compound & space group & system & method & remark & result \\
\hline
Ti$_7$VC$_2$N$_6$ & P1, triclinic & neutral missing Ti atom ($\mathrm{Va_{Ti}}$) (site 6 of 7), 32-atom cell, from the pure elements & HSE06 & doubtful: it includes the strain energy of another functional's geometry & defect formation energy 5.28 eV \\
MgZn3S2Se2 & P3m1 & - & DD-RSH-CAM & - & calculated max. energy gap near E$_F$ 3.305 eV; calculated E$_{gap}$ (HOMO-LUMO) 3.305 eV \\
CoNi$_3$Cu$_2$ & P$\bar{3}$m1, trigonal & - & PBEsol & - & calculated E$_g$ 0.00 eV \\
Nb$_2$CN & P6$_3$/mmc, hexagonal & (11$\bar{2}$0) surface plane, 4.7 Å film & r2SCAN+SOC & - & work function Φ 3.81 eV \\
Ce$_2$Ni$_2$Sn & Immm, orthorhombic & (001) surface plane, 3.9 Å film & r2SCAN & - & work function Φ 2.30 eV \\
PdSnSe$_4$ & P2$_1$/c, monoclinic & - & PBEsol & - & avg. distance from Se to its 2 NNs 2.481 Å \\
Y$_2$Au$_2$Pb & P4$_2$/mnm, tetragonal & substitutional Sb impurity at the Pb site ($\mathrm{Sb_{Pb}}$), 1 in 8 & vdW-DF3-opt2 & - & electronic density of states near the Fermi level (within about 0.4 eV) 0.501 states/eV per atom \\
η-Nb$_3$Cr$_3$C & - & substitutional W impurity at the Nb site ($\mathrm{W_{Nb}}$), 1 in 12 & r2SCAN & - & substitution energy E$_{sub}$ 0.50 eV \\
Sr$_2$NbO$_4$ & I4/mmm, tetragonal & substitutional In impurity at the Nb site ($\mathrm{In_{Nb}}$), 1 in 5 & WC & doubtful: it includes the strain energy of another functional's geometry & substitution energy E$_{sub}$ 2.65 eV \\
TaNi$_3$ & P6$_3$/mmc, hexagonal & (10$\bar{1}$0) surface plane, 8.8 Å film & optB86b-vdW & - & work function Φ 4.77 eV \\
In$_2$GaP$_2$As & I$\bar{4}$m2, tetragonal & substitutional Sn impurity at the Ga site ($\mathrm{Sn_{Ga}}$), 1 in 5 & PBEsol & - & substitution energy E$_{sub}$ 1.14 eV \\
SrCuAs & P4/nmm, tetragonal & - & r2SCAN & - & mean atomic volume 22.0 Å^3/atom \\
CaCuF$_6$ & R$\bar{3}$, rhombohedral & neutral missing Cu atom ($\mathrm{V_{Cu}}$), 32-atom cell, from the pure elements & r2SCAN & - & defect formation energy 8.94 eV \\
Ti2MoMn3 & - & (110) film, about 8 Å thick, with Re for the outermost Mn & HSE06 & - & work function Φ 4.99 eV \\
MoSi2-type Au2Al & I4/mmm & - & r2SCAN & - & electronic density of states near the Fermi level (within about 0.4 eV) 0.223 states/eV per atom \\
MgAgCl$_3$ & P2$_1$/m, monoclinic & (110) surface plane, 13.1 Å film & HISS & - & calculated direct band gap 4.902 eV \\
MnCo$_4$ & I4/m, tetragonal & - & r2SCAN & - & mean atomic volume 11.4 Å^3/atom \\
CoSn2 & I4/mcm & (101) surface, 6.1 Å film & PBEsol & - & work function Φ 4.33 eV \\
Co$_2$PtNi$_2$Al$_5$ & P4/mmm, tetragonal & - & HSE06 & - & calculated E$_g$ 0.00 eV \\
BiAlPt₂Zr₂ & No. 122 & - & r2SCAN+SOC & - & electron effective mass 1.58 mₑ \\
Ta2WAl & P4/mmm & (110) surface, 7.0 Å film & r2SCAN+SOC & - & electronic density of states near the Fermi level (within about 0.2 eV) 0.717 states/eV per atom \\
1T-NbTe$_2$ & - & - & vdW-DF3-opt2 & - & electronic density of states near the Fermi level (within about 0.4 eV) 0.615 states/eV per atom \\
HfCo2Ga & P63/mmc & neutral Ga interstitial, 32-atom cell, from the pure elements & PET-OMat-S (machine-learned potential) & - & defect formation energy -0.45 eV \\
La3Pt2NiIn3 & P-62m & (10-10) surface, 19.7 Å film & r2SCAN & - & electronic density of states near the Fermi level (within about 0.2 eV) 0.774 states/eV per atom \\